compound, case, method, remark, quadrupole coupling constant e²qQ/h of ⁷⁵As [MHz], quadrupolar asymmetry parameter ηQ
zinc-blende GaAs, "complex formed by a B substitutional on Ga and antisite Ga on the As sublattice, charge -1, spin 1/2, about Cs symmetry, nucleus: As with 4 Ga at 2.45 to 2.46 Å, 4.1 Å from the atom with the most spin, mean of 2 alike", DFT-HSE06, "rough, as it's sensitive to the k-mesh", -15.2, 0.61